tetragonal FeNi₂Cu [P4/mmm, No. 123]; LDA; net magnetic moment: 0.85 μB/atom
monoclinic Hg₃As₂I₂ [C2/m, No. 12], pressurized to 1 GPa; rVV10; volume: 31.5 Å³/atom
Li2TlAsTe4 [I-42m]; PBEsol; volume: 29.2 Å³/atom
tetragonal MgLa₂YN [P4/mmm, No. 123]; PBEsol; formation energy: -0.32 eV/atom
orthorhombic Cu₂SnTe₃ [Imm2, No. 44], pressurized to 1.5 GPa; SCAN; density of states within about 0.2 eV of the Fermi level: 0.097 states/eV per atom
monoclinic NiPdAg₂O₄ [P2/m, No. 10], biaxial ε∥ = -1%, (001) plane; PBEsol; lowest optical phonon at the zone centre (negative if imaginary): 34.78 cm⁻¹
hexagonal MnCoGe [P6₃/mmc, No. 194], +3% [112̄0] uniaxial strain, lateral dimensions fixed; r2SCAN; computed band gap: 0.00 eV
tetragonal LaLuCu₂O₂Te₂ [P4mm, No. 99]; PBEsol; lowest optical phonon at the zone centre (negative if imaginary): 48.17 cm⁻¹
Cl [P21/c]; r2SCAN+D3(BJ); lowest optical phonon at the zone centre (negative if imaginary): 62.64 cm⁻¹
NaLiMgTe2 [P3m1]; PBEsol; volume: 27.5 Å³/atom
rhombohedral Na₂MgHgF₆ [R3, No. 146], uniaxial strain ε = +0.5% along [11̄00]; r2SCAN; computed band gap: 3.62 eV
ScIr3C [Pm-3m]; PBEsol; volume: 13.7 Å³/atom